Relaxed structures from a DFT study of interstitial N at the Lomer edge dislocation in C (Fd-3m)

They can include metastable forms and reference structures, such as a clean host or a free molecule. Learned potentials proposed many of the starting structures, and made any amorphous part.

The defect in the dipole's cell (C560N, charge +1, net moment 0.1 μB), relaxed in r2SCAN:
561
Lattice="12.608 -12.6352 -1.2587 12.6073 12.6352 1.2585 0 0 10.0687" pbc="T T T"
C 12.626 -11.261 0.002
C 13.99 -10.376 0
C 11.491 -10.316 0.007
C 12.912 -7.662 0
C 15.443 -7.691 0
C 7.976 -7.566 -0.001
C 10.44 -7.624 0
C 11.688 -6.754 0
C 14.186 -6.771 0.001
C 16.742 -6.789 0.001
C 6.722 -6.736 0
C 9.224 -6.739 0
C 5.48 -4.235 0
C 7.959 -4.234 -0.001
C 10.392 -4.134 -0.001
C 12.851 -4.072 0.001
C 15.381 -4.044 0.005
C 17.964 -4.011 0.015
C 20.613 -3.959 -0.012
C 6.72 -3.437 0
C 4.31 -3.308 0
C 9.131 -3.307 0
C 11.548 -3.191 0
C 14.04 -3.151 0.001
C 16.593 -3.104 0.006
C 19.224 -3.058 0.015
C 22.018 -3.059 -0.005
C 5.923 -0.85 0
C 7.52 -0.85 0
C 1.002 -0.465 0.001
C 3.504 -0.545 0
C 9.943 -0.546 -0.001
C 12.452 -0.472 0
C 14.98 -0.427 0
C 23.71 -0.397 0.005
C 17.58 -0.334 -0.003
C 21.233 -0.193 0.034
C 19.262 -2.086 1.242
C 20.969 -1.138 1.246
C 12.481 -12.151 1.259
C 14.072 -9.481 1.259
C 11.574 -9.428 1.261
C 12.874 -8.556 1.26
C 15.413 -8.602 1.259
C 10.407 -8.492 1.26
C 6.719 -5.902 1.258
C 9.22 -5.893 1.258
C 11.683 -5.873 1.258
C 14.181 -5.865 1.26
C 16.736 -5.865 1.264
C 19.317 -5.847 1.258
C 5.467 -5.07 1.259
C 7.974 -5.069 1.258
C 10.433 -5.002 1.259
C 12.901 -4.967 1.259
C 15.428 -4.953 1.262
C 18.004 -4.924 1.266
C 6.721 -2.628 1.258
C 4.378 -2.441 1.259
C 9.064 -2.44 1.258
C 11.459 -2.298 1.258
C 13.963 -2.255 1.259
C 16.552 -2.192 1.261
C 22.1 -2.166 1.258
C 5.636 -1.678 1.259
C 7.806 -1.677 1.259
C 3.319 -1.435 1.259
C 10.125 -1.434 1.259
C 12.596 -1.359 1.259
C 15.124 -1.311 1.26
C 23.549 -1.292 1.259
C 17.753 -1.203 1.257
C 5.172 1.189 1.258
C 8.273 1.19 1.258
C 2.543 1.314 1.259
C 10.906 1.311 1.258
C 13.441 1.361 1.258
C 15.919 1.429 1.257
C 22.778 1.472 1.27
C 18.253 1.661 1.253
C 20.435 1.694 1.261
C 6.721 2.075 1.258
C 3.979 2.185 1.259
C 9.465 2.187 1.259
C 12.068 2.256 1.259
C 14.582 2.297 1.259
C 16.99 2.429 1.256
C 21.694 2.458 1.263
C 19.335 2.625 1.257
C 5.422 4.903 1.259
C 8.012 4.909 1.258
C 10.601 4.952 1.258
C 13.14 4.969 1.258
C 15.615 4.999 1.257
C 18.075 5.064 1.258
C 6.714 5.848 1.259
C 9.293 5.861 1.258
C 11.858 5.868 1.258
C 14.364 5.874 1.258
C 16.828 5.891 1.258
C 15.653 8.5 1.259
C 10.638 8.613 1.257
C 13.188 8.567 1.259
C 14.498 9.445 1.259
C 11.998 9.496 1.258
C 12.621 -11.264 2.517
C 13.988 -10.376 2.516
C 11.484 -10.322 2.516
C 12.913 -7.661 2.517
C 15.444 -7.69 2.518
C 7.975 -7.566 2.516
C 10.44 -7.624 2.516
C 11.688 -6.754 2.517
C 14.187 -6.771 2.518
C 16.743 -6.788 2.519
C 6.721 -6.736 2.517
C 9.224 -6.739 2.517
C 5.48 -4.235 2.517
C 7.96 -4.234 2.516
C 10.394 -4.133 2.516
C 12.858 -4.07 2.517
C 15.398 -4.037 2.518
C 17.997 -3.977 2.518
C 20.633 -3.957 2.512
C 6.72 -3.437 2.517
C 4.309 -3.308 2.517
C 9.132 -3.306 2.517
C 11.553 -3.19 2.517
C 14.053 -3.149 2.518
C 16.631 -3.093 2.519
C 22.014 -3.075 2.515
C 19.313 -2.991 2.513
C 5.923 -0.85 2.517
C 7.52 -0.85 2.517
C 0.993 -0.467 2.518
C 3.501 -0.546 2.517
C 9.944 -0.546 2.517
C 12.456 -0.472 2.517
C 14.99 -0.425 2.517
C 23.682 -0.41 2.519
C 17.602 -0.317 2.516
C 21.08 -0.293 2.517
C 5.003 0.311 2.517
C 8.442 0.311 2.517
C 2.4 0.428 2.517
C 11.048 0.427 2.517
C 13.582 0.475 2.518
C 16.1 0.543 2.517
C 22.586 0.571 2.521
C 18.539 0.84 2.514
C 20.147 0.856 2.515
C 6.721 3 2.517
C 4.044 3.09 2.517
C 9.398 3.092 2.517
C 11.983 3.151 2.517
C 14.49 3.189 2.516
C 16.918 3.298 2.515
C 21.752 3.317 2.519
C 19.331 3.433 2.516
C 5.408 3.971 2.517
C 8.031 3.975 2.517
C 10.635 4.038 2.517
C 13.182 4.072 2.517
C 15.654 4.129 2.517
C 18.09 4.229 2.517
C 20.573 4.235 2.517
C 16.826 6.738 2.517
C 9.292 6.792 2.514
C 11.858 6.777 2.516
C 14.363 6.758 2.517
C 15.615 7.629 2.517
C 8.005 7.743 2.513
C 10.602 7.698 2.516
C 13.143 7.669 2.517
C 14.591 10.338 2.518
C 12.089 10.39 2.518
C 13.46 11.28 2.518
C 12.481 -12.151 3.773
C 14.072 -9.481 3.774
C 11.574 -9.428 3.772
C 12.874 -8.556 3.773
C 15.412 -8.602 3.775
C 10.407 -8.492 3.773
C 6.72 -5.902 3.775
C 9.221 -5.893 3.775
C 11.685 -5.873 3.775
C 14.185 -5.863 3.775
C 16.743 -5.857 3.775
C 19.323 -5.842 3.775
C 5.467 -5.07 3.776
C 7.974 -5.069 3.776
C 10.434 -5.002 3.775
C 12.904 -4.966 3.775
C 15.435 -4.949 3.775
C 18.022 -4.907 3.775
C 6.721 -2.628 3.775
C 4.377 -2.441 3.776
C 9.065 -2.44 3.775
C 11.461 -2.297 3.775
C 13.969 -2.254 3.775
C 16.569 -2.187 3.775
C 22.083 -2.174 3.775
C 19.311 -2.068 3.775
C 5.636 -1.678 3.776
C 7.806 -1.677 3.776
C 3.318 -1.435 3.776
C 10.126 -1.434 3.775
C 12.599 -1.359 3.776
C 15.132 -1.31 3.775
C 23.534 -1.297 3.775
C 17.768 -1.192 3.775
C 20.904 -1.173 3.775
C 5.171 1.189 3.775
C 8.273 1.19 3.775
C 2.542 1.313 3.775
C 10.906 1.311 3.775
C 13.441 1.362 3.775
C 15.92 1.431 3.775
C 22.759 1.453 3.775
C 18.25 1.668 3.775
C 20.426 1.681 3.775
C 6.722 2.075 3.776
C 3.979 2.185 3.775
C 9.465 2.187 3.776
C 12.068 2.257 3.776
C 14.582 2.297 3.776
C 16.987 2.432 3.776
C 21.686 2.449 3.775
C 19.334 2.624 3.775
C 5.423 4.905 3.776
C 8.013 4.91 3.775
C 10.601 4.952 3.775
C 13.14 4.969 3.775
C 15.614 4.999 3.775
C 18.074 5.064 3.775
C 6.716 5.851 3.776
C 9.293 5.862 3.775
C 11.858 5.868 3.775
C 14.364 5.874 3.776
C 16.827 5.891 3.776
C 15.653 8.5 3.776
C 10.639 8.61 3.775
C 13.187 8.566 3.776
C 14.496 9.444 3.776
C 11.993 9.492 3.776
C 12.625 -11.261 5.031
C 13.989 -10.376 5.032
C 11.491 -10.316 5.026
C 12.912 -7.662 5.032
C 15.443 -7.691 5.032
C 7.976 -7.566 5.033
C 10.44 -7.625 5.032
C 11.688 -6.755 5.032
C 14.187 -6.771 5.032
C 16.743 -6.788 5.031
C 6.722 -6.737 5.034
C 9.224 -6.739 5.033
C 5.48 -4.235 5.034
C 7.96 -4.234 5.033
C 10.394 -4.133 5.033
C 12.858 -4.07 5.032
C 15.398 -4.037 5.031
C 17.997 -3.977 5.032
C 20.633 -3.957 5.039
C 6.721 -3.437 5.034
C 4.309 -3.308 5.034
C 9.132 -3.306 5.034
C 11.553 -3.19 5.033
C 14.053 -3.149 5.033
C 16.631 -3.093 5.032
C 22.014 -3.075 5.036
C 19.313 -2.991 5.038
C 5.923 -0.85 5.034
C 7.52 -0.85 5.034
C 0.993 -0.468 5.033
C 3.501 -0.546 5.034
C 9.944 -0.546 5.033
C 12.456 -0.472 5.033
C 14.99 -0.425 5.033
C 23.682 -0.41 5.031
C 17.602 -0.317 5.035
C 21.08 -0.293 5.033
C 5.003 0.311 5.034
C 8.442 0.311 5.034
C 2.4 0.428 5.033
C 11.048 0.427 5.034
C 13.582 0.475 5.034
C 16.1 0.543 5.034
C 22.586 0.57 5.028
C 18.539 0.84 5.036
C 20.147 0.856 5.035
C 6.721 3 5.034
C 4.044 3.089 5.034
C 9.398 3.092 5.034
C 11.982 3.152 5.034
C 14.49 3.189 5.034
C 16.918 3.298 5.035
C 21.752 3.317 5.031
C 19.331 3.433 5.034
C 5.408 3.971 5.034
C 8.031 3.975 5.034
C 10.635 4.039 5.034
C 13.182 4.072 5.035
C 15.654 4.128 5.035
C 18.09 4.229 5.034
C 20.573 4.234 5.033
C 16.826 6.738 5.034
C 9.293 6.792 5.034
C 11.859 6.776 5.034
C 14.363 6.757 5.034
C 15.614 7.629 5.034
C 8.01 7.743 5.034
C 10.604 7.697 5.034
C 13.143 7.669 5.034
C 14.588 10.338 5.034
C 12.081 10.388 5.034
C 13.455 11.279 5.034
C 12.49 -12.15 6.29
C 14.073 -9.481 6.291
C 11.575 -9.428 6.29
C 12.874 -8.556 6.291
C 15.413 -8.602 6.291
C 10.409 -8.491 6.291
C 6.72 -5.902 6.292
C 9.221 -5.894 6.292
C 11.683 -5.874 6.291
C 14.181 -5.866 6.289
C 16.736 -5.865 6.286
C 19.317 -5.847 6.292
C 5.467 -5.07 6.293
C 7.974 -5.069 6.293
C 10.433 -5.003 6.292
C 12.901 -4.967 6.291
C 15.428 -4.953 6.288
C 18.004 -4.924 6.284
C 6.721 -2.628 6.292
C 4.378 -2.441 6.293
C 9.064 -2.44 6.292
C 11.459 -2.298 6.291
C 13.963 -2.255 6.29
C 16.553 -2.192 6.289
C 22.1 -2.166 6.293
C 19.262 -2.086 6.309
C 5.636 -1.678 6.293
C 7.806 -1.677 6.293
C 3.319 -1.435 6.293
C 10.125 -1.434 6.292
C 12.596 -1.36 6.292
C 15.124 -1.311 6.291
C 23.549 -1.292 6.291
C 17.754 -1.203 6.294
C 20.969 -1.138 6.304
C 5.172 1.189 6.292
C 8.273 1.19 6.292
C 2.543 1.313 6.292
C 10.906 1.311 6.292
C 13.441 1.361 6.292
C 15.919 1.429 6.293
C 22.778 1.472 6.279
C 18.253 1.661 6.297
C 20.435 1.694 6.289
C 6.722 2.075 6.292
C 3.979 2.185 6.292
C 9.465 2.187 6.293
C 12.068 2.256 6.293
C 14.582 2.297 6.293
C 16.99 2.429 6.295
C 21.694 2.457 6.286
C 19.335 2.625 6.293
C 5.423 4.905 6.292
C 8.013 4.91 6.292
C 10.601 4.952 6.293
C 13.14 4.969 6.293
C 15.615 4.999 6.293
C 18.075 5.064 6.293
C 6.716 5.851 6.292
C 9.293 5.862 6.293
C 11.858 5.868 6.293
C 14.364 5.874 6.293
C 16.828 5.891 6.293
C 15.653 8.5 6.293
C 10.639 8.61 6.293
C 13.187 8.566 6.293
C 14.496 9.444 6.293
C 11.993 9.492 6.293
C 15.443 -7.691 7.55
C 14.186 -6.771 7.55
C 16.742 -6.789 7.549
C 10.392 -4.134 7.55
C 12.851 -4.072 7.549
C 15.381 -4.045 7.545
C 17.964 -4.011 7.535
C 14.04 -3.151 7.549
C 16.593 -3.104 7.545
C 19.224 -3.058 7.535
C 14.98 -0.427 7.55
C 23.71 -0.397 7.545
C 21.233 -0.193 7.516
C 22.623 0.6 7.527
C 20.184 0.872 7.544
C 21.755 3.319 7.549
C 12.628 -11.26 7.551
C 13.99 -10.376 7.551
C 11.492 -10.316 7.55
C 12.912 -7.662 7.55
C 7.976 -7.566 7.551
C 10.441 -7.624 7.55
C 11.688 -6.754 7.55
C 6.722 -6.737 7.551
C 9.224 -6.739 7.551
C 5.48 -4.235 7.551
C 7.959 -4.234 7.55
C 20.613 -3.959 7.562
C 6.72 -3.437 7.551
C 4.31 -3.308 7.551
C 9.131 -3.307 7.551
C 11.548 -3.191 7.55
C 22.018 -3.059 7.555
C 5.923 -0.85 7.551
C 7.52 -0.85 7.551
C 1.002 -0.465 7.55
C 3.504 -0.545 7.551
C 9.943 -0.545 7.55
C 12.452 -0.472 7.55
C 17.58 -0.334 7.553
C 5.003 0.311 7.551
C 8.442 0.311 7.551
C 2.403 0.428 7.551
C 11.047 0.426 7.551
C 13.58 0.473 7.551
C 16.097 0.538 7.551
C 18.552 0.819 7.553
C 6.721 3 7.551
C 4.044 3.089 7.55
C 9.398 3.092 7.551
C 11.983 3.151 7.551
C 14.491 3.189 7.552
C 16.921 3.296 7.552
C 19.333 3.433 7.551
C 5.408 3.971 7.551
C 8.031 3.975 7.551
C 10.635 4.038 7.552
C 13.183 4.071 7.552
C 15.655 4.127 7.553
C 18.091 4.228 7.552
C 20.574 4.235 7.551
C 16.826 6.738 7.551
C 9.292 6.792 7.553
C 11.858 6.777 7.552
C 14.363 6.758 7.551
C 15.615 7.629 7.551
C 8.005 7.743 7.555
C 10.602 7.698 7.552
C 13.143 7.669 7.551
C 14.591 10.338 7.551
C 12.089 10.39 7.55
C 13.46 11.28 7.55
C 12.49 -12.15 8.811
C 14.073 -9.481 8.81
C 11.575 -9.428 8.811
C 12.874 -8.556 8.81
C 15.413 -8.602 8.81
C 10.409 -8.491 8.81
C 6.72 -5.902 8.809
C 9.221 -5.894 8.809
C 11.683 -5.874 8.809
C 14.18 -5.866 8.809
C 16.735 -5.865 8.809
C 19.314 -5.851 8.81
C 5.467 -5.07 8.81
C 7.974 -5.069 8.81
C 10.433 -5.003 8.81
C 12.899 -4.967 8.81
C 15.426 -4.953 8.81
C 18.001 -4.928 8.81
C 6.721 -2.628 8.81
C 4.379 -2.441 8.81
C 9.062 -2.44 8.809
C 11.452 -2.298 8.809
C 13.939 -2.255 8.809
C 16.463 -2.198 8.809
C 18.988 -2.2 8.81
C 22.165 -2.146 8.81
C 5.637 -1.678 8.81
C 7.805 -1.677 8.81
C 3.322 -1.435 8.81
C 10.122 -1.434 8.81
C 12.587 -1.362 8.81
C 15.093 -1.321 8.81
C 17.623 -1.264 8.81
C 23.575 -1.29 8.809
N 19.81 -1.144 8.809
C 21.162 -1.018 8.809
C 5.172 1.189 8.81
C 8.273 1.19 8.81
C 2.544 1.314 8.81
C 10.906 1.311 8.81
C 13.441 1.36 8.81
C 15.922 1.427 8.81
C 22.781 1.474 8.809
C 18.264 1.653 8.809
C 20.44 1.694 8.809
C 6.721 2.075 8.81
C 3.979 2.185 8.809
C 9.465 2.187 8.81
C 12.069 2.256 8.81
C 14.583 2.295 8.81
C 16.995 2.423 8.81
C 21.697 2.458 8.809
C 19.339 2.623 8.81
C 5.422 4.903 8.809
C 8.012 4.909 8.81
C 10.601 4.952 8.81
C 13.14 4.969 8.81
C 15.615 4.999 8.81
C 18.075 5.064 8.809
C 6.714 5.848 8.809
C 9.293 5.861 8.81
C 11.858 5.868 8.81
C 14.364 5.874 8.81
C 16.828 5.891 8.81
C 15.653 8.5 8.81
C 10.638 8.613 8.811
C 13.188 8.567 8.81
C 14.498 9.445 8.81
C 11.998 9.496 8.81
C 5.003 0.311 10.069
C 8.442 0.311 10.069
C 2.403 0.428 10.069
C 11.047 0.426 10.069
C 13.58 0.473 10.069
C 16.097 0.538 10.069
C 22.623 0.6 10.091
C 18.552 0.819 10.066
C 20.184 0.872 10.075
C 6.72 3 10.068
C 4.044 3.089 10.068
C 9.398 3.092 10.068
C 11.983 3.151 10.068
C 14.491 3.189 10.068
C 16.921 3.296 10.067
C 21.755 3.319 10.07
C 19.333 3.433 10.067
C 5.407 3.97 10.068
C 8.031 3.974 10.068
C 10.635 4.038 10.069
C 13.183 4.071 10.069
C 15.655 4.127 10.068
C 18.091 4.228 10.068
C 20.574 4.235 10.068
C 16.826 6.738 10.068
C 9.291 6.791 10.068
C 11.858 6.777 10.068
C 14.363 6.758 10.068
C 15.615 7.629 10.069
C 8.001 7.738 10.068
C 10.601 7.699 10.068
C 13.143 7.669 10.069
C 14.596 10.339 10.069
C 12.107 10.395 10.068
C 13.468 11.281 10.068
